Computed values

Task: estimate the r2SCAN+rVV10 result for a hydrogen interstitial defect (H<sub>i</sub>) in α-molybdenum ditelluride.
Answer: shortest H–Mo bond length, q = 0 1.88 Å